Calculated properties

BiMg2O4 (Fd-3m) was studied in DFT-HSE06, where its computed least direct gap equals 1.29 eV.
Within DFT-r2SCAN, CdMn2O4 (I41/amd) is found to have a computed least direct gap of 1.34 eV.
Within DFT-HSE06, 2H-AgAlO2 is found to have a computed least direct gap of 4.08 eV and a computed band gap with spin-orbit coupling of 2.87 eV. As measured, AgAlO2 (β, cristobalite type) has a band gap of 2.95 eV.
tetragonal PtSe (P42/mmc, no. 131) was studied in DFT-HSE06, where its computed least direct gap equals 1.32 eV, its density equals 10.53 g/cm³ and its energy above competing phases equals -58 meV/atom.